Relaxed structures from a DFT study of the aqueous oxidation of the Al-P bond of Al(OH)2(H2O)-PH2 (a cluster model of AlP) by H2O2; 3 further explicit waters, multistep oxidation

They can include metastable forms and fragments. Learned potentials proposed many of the starting structures.

The reactants' complex (1 Al, 14 H, 8 O and 1 P atoms, singlet), relaxed in B3LYP-D4 in a continuum of water:
24
pbc="F F F"
O 1.97 0.551 -0.834
Al 0.481 -0.142 -1.477
O 0.369 -1.736 -0.732
O -0.881 0.889 -0.751
P 0.253 -0.001 -3.821
O 2.41 0.242 1.751
O 1.164 0.634 2.362
O -0.373 -1.489 1.799
O 0.048 2.665 0.903
O -2.629 -0.333 0.767
H 2.212 1.444 -1.116
H -0.11 -2.426 -1.211
H -0.571 1.642 -0.145
H -1.613 0.41 -0.242
H 1.046 -1.147 -4.108
H -0.983 -0.707 -3.871
H 2.241 0.389 0.767
H 0.583 -0.17 2.229
H -0.062 -1.7 0.869
H -0.26 -2.297 2.322
H 0.471 2.007 1.51
H -0.619 3.12 1.439
H -1.96 -0.858 1.27
H -3.187 -0.988 0.32

The products' complex (1 Al, 14 H, 8 O and 1 P atoms, singlet), relaxed in B3LYP-D4 in a continuum of water:
24
pbc="F F F"
O 0.058 -1.813 1.725
Al 0.546 -0.298 0.999
O -0.93 0.208 0.049
O 1.946 -0.374 -0.058
P 1.117 2.566 2.199
O -0.56 2.327 -1.401
O 0.817 0.97 2.169
O -2.398 -1.563 -1.147
O 2.058 1.737 -1.75
O -1.646 -3.518 0.547
H 0.698 -2.277 2.281
H -0.848 1.048 -0.519
H 2.073 -1.185 -0.571
H 2.072 0.936 -1.158
H 0.031 3.09 1.428
H 2.027 2.725 1.107
H -0.606 3.102 -0.819
H -1.494 -0.473 -0.456
H -2.085 -1.777 -2.039
H -2.192 -2.363 -0.592
H 2.252 1.402 -2.638
H 0.41 2.201 -1.585
H -2.332 -3.749 1.191
H -1.015 -2.92 1.036

An intermediate (1 Al, 14 H, 8 O and 1 P atoms, singlet), relaxed in B3LYP-D4 in a continuum of water:
24
pbc="F F F"
O -1.832 0.31 1.324
Al -1.085 -0.027 -0.217
O -0.435 1.399 -0.98
O 0.054 -1.344 -0.193
P -2.909 -0.797 -1.683
O 2.174 0.152 1.842
O 1.735 -1.222 1.861
O 2.295 1.19 -0.777
O 0.056 1.282 3.015
O 2.01 -1.155 -2.184
H -2.315 -0.396 1.778
H -0.906 2.24 -0.906
H 1.424 0.631 2.302
H 0.683 -1.407 -0.947
H -3.949 0.118 -1.928
H -2.531 -1.165 -2.987
H 2.336 0.833 0.138
H -0.682 0.969 2.428
H 1.335 1.395 -0.891
H -3.618 -1.934 -1.254
H 0.039 2.249 2.952
H 1.101 -1.272 1.081
H 2.769 -1.741 -2.046
H 2.25 -0.308 -1.73

An intermediate (1 Al, 14 H, 8 O and 1 P atoms, singlet), relaxed in B3LYP-D4 in a continuum of water:
24
pbc="F F F"
O -1.436 -0.249 0.542
Al -0.724 0.873 -0.616
O 0.602 1.586 0.544
O -1.528 2.395 -0.941
P -2.162 -0.363 -2.687
O 0.511 0.241 -1.789
O 1.901 0.408 -1.354
O 2.222 -1.978 -0.194
O 0.45 -1.677 1.838
O 0.896 0.856 3.097
H -2.26 -0.704 0.322
H 1.454 1.326 0.112
H -2.293 2.41 -1.528
H 0.665 1.327 1.507
H -1.91 -1.734 -2.919
H -1.973 0.096 -4.01
H 2.098 -0.49 -0.957
H 0.765 -0.961 2.423
H 3.104 -2.133 0.175
H -3.575 -0.423 -2.706
H -0.296 -1.237 1.349
H 1.617 -1.898 0.593
H 0.174 1.108 3.696
H 1.699 1.224 3.5

An intermediate (1 Al, 14 H, 8 O and 1 P atoms, singlet), relaxed in B3LYP-D4 in a continuum of water:
24
pbc="F F F"
O 0.717 -0.594 0.82
Al 0.438 -1.15 -0.923
O 1.484 -0.097 -1.851
O 2.065 1.582 1.145
P 0.733 -3.466 -1.193
O -1.262 -0.637 -1.254
O -2.182 -1.501 -0.522
O -1.673 -0.421 1.993
O 1.015 2.506 -1.161
O -1.69 1.984 -0.635
H -0.117 -0.517 1.365
H 1.694 -0.34 -2.763
H 1.266 0.253 0.989
H 1.709 2.076 0.356
H 2.064 -3.482 -0.687
H 0.14 -3.817 0.053
H 1.219 1.614 -1.54
H -2.172 -1.108 0.383
H -1.978 0.477 2.2
H -1.865 -0.95 2.784
H 1.784 2.088 1.923
H 0.05 2.451 -0.974
H -1.588 1.017 -0.827
H -1.85 2.032 0.319

An intermediate (1 Al, 14 H, 8 O and 1 P atoms, singlet), relaxed in B3LYP-D4 in a continuum of water:
24
pbc="F F F"
O -1.247 2.416 -1.273
Al -0.466 0.949 -0.702
O 0.368 1.081 0.897
O 1.181 1.285 -1.723
P -0.755 -1.147 -1.817
O -2.089 0.383 0.567
O -2.063 1.161 1.787
O -1.442 -1.975 1.477
O 2.859 -0.583 -0.91
O 1.282 -1.382 1.301
H -2.147 2.581 -0.964
H 1.112 1.698 0.94
H 1.897 0.619 -1.474
H 1.576 2.17 -1.649
H -0.852 -0.572 -3.115
H -2.161 -1.28 -1.651
H -1.925 -0.563 0.91
H -1.082 1.34 1.829
H -1.692 -2.09 2.407
H -0.457 -1.896 1.48
H 2.372 -0.992 -0.156
H 2.963 -1.295 -1.56
H 0.987 -0.427 1.274
H 1.784 -1.482 2.125

An intermediate (1 Al, 14 H, 8 O and 1 P atoms, singlet), relaxed in B3LYP-D4 in a continuum of water:
24
pbc="F F F"
O -2.025 1.006 0.71
Al -0.753 -0.163 0.379
O 0.932 0.245 0.792
O -1.129 -1.706 -0.356
P -1.09 -1.421 2.698
O -0.345 0.719 -1.421
O 0.607 1.793 -1.286
O -1.467 3.526 -0.203
O 2.582 -1.344 -0.693
O 0.969 -0.955 -2.828
H -2.494 0.975 1.554
H 1.192 0.429 1.705
H 1.069 1.497 -0.454
H -0.897 -1.869 -1.28
H -2.314 -2.084 2.932
H -0.207 -2.493 2.948
H 0.135 0.072 -2.065
H 1.442 -0.569 -3.581
H -0.97 -0.744 3.931
H -1.759 2.662 0.179
H 2.062 -0.757 -0.084
H 3.459 -0.935 -0.754
H 1.663 -1.146 -2.139
H -0.662 3.261 -0.684

A reactant or product on its own (1 Al, 6 H, 4 O and 1 P atoms, singlet), relaxed in B3LYP-D4 in a continuum of water:
12
pbc="F F F"
O -1.766 -0.1 0.54
Al -0.195 0.495 0.105
O -0.226 1.226 -1.636
O 0.164 1.835 1.144
O 1.042 -0.71 -0.153
P 1.445 -2.135 0.526
H -2.071 -0.929 0.149
H -0.199 0.643 -2.416
H -0.821 1.967 -1.847
H 1.004 2.3 1.032
H 1.451 -1.811 1.92
H 0.173 -2.782 0.635
